Within HISS, V_O near the a-Al2O3/a-SiO2 interface (5.4 Å into the amorphous Al2O3 from interface 2, at a site bonded to 2 Al) (remark: one site in one model; a metastable level in HSE06; the same calculation in HSE06 missed its lab check) is found to have a thermodynamic transition level ε(+1/0) relative to the valence band maximum of amorphous Al2O3 of 4.26 eV.